Computed values

| Compound | Symmetry | Functional | Result |
|---|---|---|---|
| cubic CrRhZnGa | F$\bar{4}$3m | r²SCAN | unscreened plasma energy of free electrons 5.43 eV; lowest plasmon 18.23 eV; sunlight absorbed by an opaque piece 47 %; daylight through a 10 nm film 29 %; mean interband ε2 from 800 to 2500 nm 15 |
| orthorhombic Ta$_3$Rh$_4$Cu | Pmma | r²SCAN | unscreened plasma energy of free electrons 3.28 eV; least unscreened plasma energy over polarisations 3.15 eV; lowest plasmon 23.31 eV; sunlight absorbed by an opaque piece 38 %; daylight through a 10 nm film 16 %; width of hyperbolic range 0.00 eV |